DFT results

At the scalar-relativistic r2SCAN level, an isolated neutral Rb–Lu atom pair (best candidate found for the electronic ground state) shows a highest occupied one-electron energy level at an internuclear separation of 0.35 Å of -2.97 eV, a highest occupied one-electron energy level at an internuclear separation of 0.4 Å of -2.89 eV, a highest occupied one-electron energy level at an internuclear separation of 0.45 Å of -3.05 eV, a highest occupied one-electron energy level at an internuclear separation of 0.5 Å of -3.00 eV, a highest occupied one-electron energy level at an internuclear separation of 0.6 Å of -3.65 eV and a highest occupied one-electron energy level at an internuclear separation of 0.7 Å of -3.68 eV.
At the rev-vdW-DF2 level, an adlayer of CH3O on Si-terminated HfSi(210) (axes b < c < a) (1.07 nm² cell) (remark: the surface itself rearranges; at best metastable in rev-vdW-DF2; may be far too high, as forms that rebuild the surface were set aside) shows a work function at a coverage of 12.2 per nm² of 2.71 eV and a Bader net charge per adsorbed species (mean) at 12.2/nm² of -0.71 e.
At the transition-state theory on r2SCAN+rVV10 level, the reaction Hf-O + H2O → Hf-OH + H-O of one molecule with one Hf-O bond in non-crystalline HfSiO₄ (one representative bond, d(Hf–O) = 2.07 Å, forming ∠Hf–O–Hf = 98° and 138°, attacked Hf bound to 6 O, leaving O to 3 Hf) (remark: not checked against measurements; a learned potential made the glass; other bonds change too; includes the molecule's move from another atom, where it may react more easily; the attacked bond doesn't fully break; no tunnelling or back reaction) shows a log10 prefactor (s⁻¹, incl. ZPE term, 25 °C) of 14.6, a log10 prefactor (s⁻¹, incl. ZPE term, 400 °C) of 13.5 and a log10 prefactor (s⁻¹, incl. ZPE term, 900 °C) of 13.1.
According to optB88-vdW//r2SCAN+rVV10, the reaction [C2H5O]* + Hf(NMe2)4 → NMe2* + [C2H5O]Hf(NMe2)3 (Hf(NMe2)4 = tetrakis(dimethylamido)hafnium) at a full inhibitor layer of ethanol (bound by EtOH + OH* → C2H5O* + H2O; 4.1 per nm²), less one molecule per cell, on amorphous TiO₂ film surface with an areal OH density of 4.1/nm² (in-plane cell area 1.46 nm²) (remark: not checked against measurements; in the adsorbed product the ligand only bridges to the surface; one patch of a glass that a learned potential made) has a ΔE_rxn (separated reactants → adsorbed products) of -1.72 eV.
At the transition-state theory on ωB97M(2)//PBE0-D3(BJ) level, the gas-phase reaction SiH2Cl2 + H2O → SiHCl2(OH) + H2 (remark: not checked against measurements; the barrier from the reactants' complex may be much higher) shows a log10(k′/s⁻¹), with k′ the pseudo-first-order rate constant at 100 Pa co-reactant and 200 °C of -13.0, a log10(k′/s⁻¹), with k′ the pseudo-first-order rate constant at 100 Pa co-reactant and 300 °C of -10.2 and a log10(k′/s⁻¹), with k′ the pseudo-first-order rate constant at 100 Pa co-reactant and 400 °C of -8.3.
According to r2SCAN+rVV10, the reaction Al* + 3 F* + 3 HNMe2(g) → Al vacancy + Al(NMe2)3(g) + 3 HF(g) at a top Al atom (originally bonded to 3 F and 3 O) on fluorinated α-Al₂O₃ (0001) surface with an F coverage of 10.2 nm⁻² (restructured surface, 1.37 nm² supercell) (remark: this method missed its lab check on which materials etch; the starting site has a lower form; the surface has many rebuilt forms, and lower ones may exist) has an overall ΔE per removed atom of 7.90 eV.
According to LC-ωPBE-D3(BJ)/SMD//B3LYP-D4, the neutral hydrolysis of the Si-N bond in the silicon oxynitride cluster model Si(OSiH₃)₃-NHSiH₃ in water (+3 explicit H2O, pure H2O, associative) (remark: this method missed its lab check) has a ΔG of the reactant complex vs. separated reactants (25 °C) of 27.2 kJ mol⁻¹, a ΔG‡(TS1) vs. separated reactants (Si–O formation, 25 °C) of 49.5 kJ mol⁻¹, a Gibbs free energy of the first intermediate (adduct) relative to the separated reactants at 25 °C of 44.6 kJ mol⁻¹, a Gibbs free energy of the second transition state (H transfer) relative to the separated reactants at 25 °C of 77.2 kJ mol⁻¹, a Gibbs free energy change from the separated reactants to the second intermediate, an adduct, at 25 °C of 77.6 kJ mol⁻¹ and a Gibbs free energy of the third intermediate (adduct) relative to the separated reactants at 25 °C of 23.4 kJ mol⁻¹.
According to transition-state theory on r2SCAN+rVV10, the reaction [C4H7O]* + HfCl4 → Cl* + [C4H7O]HfCl3* at a full inhibitor layer of butanal (bound by butanal → C4H7O* + ½ H2; 5.6 per nm²), less one molecule per cell, on bare TiN(100) (1.78 nm² cell, gas at 10 Pa) (remark: not checked against measurements; from a constrained structure, not a true saddle; the rate leaves out the wait in a deeper state, so may be far too fast; the top may be a constrained point on the way into the layer; with estimated vibrations) has a log10(A / s⁻¹) for the reaction from the adsorbed state at 250 °C of 12.1 and a lg(k/s⁻¹) for the reaction starting from the adsorbed state, 250 °C of 10.4.
At the r2SCAN meta-GGA level, a Ga atom (bonded to 4 O at 1.84 to 1.88 Å) in amorphous InGaZnO4 (defect-free, quenched sample 6) (remark: such values missed their lab check; a learned potential made the glass) shows a ⁷¹Ga QCC (C_Q) of 16.5 MHz and an EFG asymmetry parameter η of 0.32.
At the B3LYP-D4/C-PCM level, the aqueous oxidation of the Si-Si bond of SiH(GeH3)2-SiH3 (a cluster model of SiGe) by peracetic acid (oxidation by a one-step mechanism, 1 mol dm⁻³ etchant, 3 explicit water molecules added) (remark: this method missed its lab check) shows a Gibbs free energy increase at 25 °C between the two points that define the ωB97M-V barrier of 109.0 kJ mol⁻¹.
At the HSE06 hybrid DFT level, the Mgᵢ defect in diamond cubic elemental silicon (space group #227) (charge-state-specific ground-state geometry) (remark: unreliable, as a carrier is only weakly bound; a charge isn't stable at this strain) shows a ΔEf (q = 0) at a hydrostatic volume change ΔV/V0 = -1.5% of 94 meV, a change in defect formation energy at -2% biaxial strain in the (001) plane for charge state 0 of 33 meV, a change in defect formation energy at +2% biaxial strain in the (001) plane for charge state 0 of -362 meV, a formation energy relative to the unstrained crystal at -1% strain under [110] uniaxial stress, defect charge 0 of 13 meV and a formation energy relative to the unstrained crystal at +1% strain under [110] uniaxial stress, defect charge 0 of -111 meV.
At the DD-PBE0 level, V_O in amorphous In-Zn-O (In:Zn = 1:1 at. ratio) (mean over samples, EF = Ec, versus ½O₂) (remark: a learned potential made the glass; not checked against measurements) shows an E_f + Em (lowest formation energy, long-range migration barrier), q = +2 of 3.37 eV.
According to HSE06-D3(BJ)//r2SCAN+rVV10 with a CCSD(T) cluster correction, the etch step (*O)3Si(CH3) + H2O(g) → (*O)2Si(CH3)(OH) + *OH (H2O breaking the Si-O back bond) on amorphous SiO₂ with a surface Si-CH₃ density of 4.1 nm⁻² (at the silicon atom originally bound to oxygen at 1.62, 1.64 and 1.67 Å and to carbon at 1.85 Å, with the 1.62 Å bond being cleaved, 1.45 nm² slab model) (remark: r2SCAN+rVV10 missed its lab check on barriers; may include the release of crowding strain; one patch of a glass that a learned potential made; one site of one small amorphous model) has a barrier height ΔE‡ above the adsorbed pre-reaction complex of 1.62 eV, a TS energy relative to isolated reactants of 1.29 eV and a backward barrier of 0.92 eV.
At the rev-vdW-DF2 level, interfacial Zr in the Cu(111)/two-layer graphene coincidence supercell (solute density one per 0.66 nm², 12:13 coincidence cell, 16.1° rotation, graphene strained by -1.5% and -1.5%) (remark: not checked against measurements; an idealized interface, with no sites tried inside the graphene) shows a minimum segregation energy over all sites, relative to a substitutional site in bulk Cu (negative if bound) of -0.85 eV.
At the binary-encounter-Bethe (BEB) theory on Hartree-Fock orbitals with an ωB97M-V threshold level, gaseous Si(SiH3)F3 (name: trifluoro(silyl)silane) (remark: not checked against measurements) shows an electron-impact total ionization cross section (TICS) at 12 eV of 0.0186 Å², an electron-impact total ionization cross section (TICS) at 15 eV of 0.491 Å², an electron-impact total ionization cross section (TICS) at 20 eV of 1.84 Å², an electron-impact total ionization cross section (TICS) at 30 eV of 4.81 Å², an electron-impact total ionization cross section (TICS) at 50 eV of 7.53 Å² and an electron-impact total ionization cross section (TICS) at 70 eV of 8.42 Å².
According to RPBE//r2SCAN+rVV10, the reaction Ru(EtCp)2 → C14H17Ru* + H* (dissociative adsorption) on (2×2)-O/Ru(0001) with 1/4 ML of O at hcp sites (in-plane supercell area 1.01 nm²) (remark: r2SCAN+rVV10 missed its lab check on barriers) has a ΔE‡ (from the adsorbed state) of 1.11 eV, an ETS relative to separated reactants of 1.63 eV, a reverse activation barrier Ea(rev) of 0.11 eV and an overall kinetic barrier (largest cumulative energy climb between any state and a later one) of 1.63 eV.
According to optB88-vdW//r2SCAN+rVV10, the reaction N-[C4H8O]* + HfI4 → N-HfI3* + [C4H8O]I* at a full inhibitor layer of butanal (bound by butanal → C4H8O*; 0.9 per nm²) on amorphous Si3N4 with 4.3 NH2 and 4.3 NH per nm² (1.16 nm² cell) (remark: not checked against measurements; an unconfirmed saddle; its edge-sharing tetrahedra may be unusually reactive; one patch of a glass that a learned potential made; the slab has a lower form) has an ETS relative to the separated reactants of -0.77 eV and a barrier height measured from the adsorbed state of 0.96 eV.
At the LAK on r2SCAN geometries level, a Ga atom (neighbours O at 1.86, 1.90 and 1.92 Å; H at 1.58 Å; nearest metal Ga at 3.02 Å; 1.58 Å from the defect) at an O vacancy holding one H (charge 0; as H on metal; the missing O was bonded to 3 Ga; nearest metals Ga at 1.9 Å, Ga at 2.0 Å, Ga at 2.4 Å, Ga at 3.4 Å and Ga at 3.6 Å) in amorphous Ga₂O₃ (a-Ga₂O₃) (remark: a learned potential made the glass; it may ionize in a larger cell; this form is never the stable one in HSE06) shows a s-like net spin within the atom's PAW radius of 0.063 electrons, a np↑ − np↓ within the atomic PAW sphere of 0.036 electrons and an on-site d spin population (PAW sphere) of -0.002 electrons.
According to r2SCAN + defect scattering theory, titanium monosilicide (TiSi) (space group #62) (remark: not checked against measurements; this defect holds the excess only below a site fraction of about 2e-10 at 400 °C; only the initial slope, as a whole at.% may add far less) has a ρ0 per at.% excess Ti (dilute limit, Si vacancies) of 276 micro-ohm cm.
At the LAK on r2SCAN geometries level, an O atom (bonded to 2 In and 2 Zn; 2.84 Å from the defect) at an O vacancy (charge 0; the missing O was bonded to 1 In and 2 Ga; nearest metals Ga at 1.6 Å, In at 1.7 Å, Ga at 2.4 Å, Zn at 2.6 Å and In at 3.4 Å) in amorphous indium gallium zinc oxide with an atomic ratio of In:Ga:Zn = 3:1:1 (remark: such values missed their lab check; a learned potential made the glass) shows an electric quadrupole coupling constant C_Q of the O-17 nucleus of 2.71 MHz.
According to PBEsol (partly with r2SCAN force constants) + T-matrix and Boltzmann transport, C on In's site in zinc-blende InAs (space group F-43m) (charge +1, no free-carrier scattering, 1e20 defects/cm³) (remark: the same calculation in r2SCAN missed its lab check on dopants that give free carriers; the defect's scattering is probably a little low; from a small supercell, whose images affect the defect strongly; the host's gap nearly or wholly closes in this functional) has an average rate of phonon scattering by defects at 0.5 THz of 0.12 ns⁻¹, an average rate of phonon scattering by defects at 1 THz of 5.8 ns⁻¹, an average rate of phonon scattering by defects at 1.5 THz of 67 ns⁻¹ and an average rate of phonon scattering by defects at 2 THz of 80 ns⁻¹.
According to rev-vdW-DF2, Mo(acac)2* on the Mo(321) surface (acac: acetylacetonate) has a longest molybdenum-oxygen bond length in the adsorbate of 2.12 Å and a longest carbon-oxygen bond length in the adsorbate of 1.45 Å.
According to rev-vdW-DF2, parallel-stacked bilayer H-MoTe₂ (AbA BcB) (2 GPa pressure applied perpendicular to the layers, first letter is the lowest site, anion sites in capitals) (remark: not checked against measurements) has an out-of-plane potential difference (top minus bottom, in vacuum) of -84.9 mV, a rigid-layer shear mode frequency of 21.7 cm⁻¹, a rigid-layer breathing mode frequency of 34.0 cm⁻¹, a K-point splitting of the top two valence bands of 103 meV and a ΔV (electrostatic potential averaged over atomic sites, top layer − bottom layer) of -79.6 mV.
At the vdW-DF2 level, butanal adsorbed on bare W(110) (non-dissociative adsorption, θ = 0.88 nm⁻²) (remark: the same calculation in r2SCAN+rVV10 missed its lab check) shows a ΔE_ads (negative means binding) of -1.61 eV.